DFT results

AM05 run on In5PSb4 (R3m) finished: volume per atom = 33.0 Å³/atom